Calculated properties

Formula  Space group  Case  Theory  Remark  Defect formation energy [eV]
Co7Zr4Ge6  Im-3m  neutral Ge on the Co site (6-fold site), 34-atom cell, from the pure elements  MS0  doubtful: it includes the strain energy of another functional's geometry  3.36
NbTa2Hf3C6  P-1  neutral Nb on the Hf site (site 1 of 2), 24-atom cell, from the pure elements  HSE06  doubtful: it includes the strain energy of another functional's geometry  0.95
NbTaTi2C4  R-3m  neutral vacant Ti site, 32-atom cell, from the pure elements  BEEF-vdW  doubtful: it includes the strain energy of another functional's geometry  6.44
potassium hexafluoropalladate(IV) (K2PdF6)  P-3m1  neutral Pd self-interstitial, 27-atom cell, from the pure elements  SevenNet-l3i5 (machine-learned potential)  -  1.11